First-principles data

With HSE06 ΔSCF on r2SCAN geometries, we obtain for an O atom (of a hydroxyl; neighbours Ga at 1.97 Å (which has 5 O), Ga at 2.09 Å (5 O), Zn at 2.35 Å (5 O); H at 0.971 Å; 0.97 Å from the defect) at interstitial H (charge -1; as a hydroxyl; nearest metals Ga at 2.5 Å, Ga at 2.5 Å, Ga at 2.8 Å, Ga at 2.9 Å and In at 3.0 Å) in InGaZnO$_4$ (amorphous) (remark: a learned potential made the glass; metals trap two of the electrons, and in HSE06 such forms are almost never as stable as charge +1; includes a lasting rearrangement of the glass; without the cell's charged background, about 0.2 eV higher per unit of positive charge) a core-level O 1s binding-energy shift (relative to its element's mean in the defect-free film) of 1.18 eV.